Simulation summary

We ran GW (G0W0@PBE) on ordered In0.5Al0.5P (P-4m2, no. 115) and found that its calculated minimum vertical band gap is 2.479 eV. Experiment gives In0.5Al0.5P (alloy, F-43m) a smallest direct gap of 2.61 eV (film, 6e+17 carriers per cm³, p-type cladding layer in laser structure, photoreflectance).

We ran GW (G0W0@PBE) on antifluorite K2S and found that its calculated minimum vertical band gap is 4.158 eV.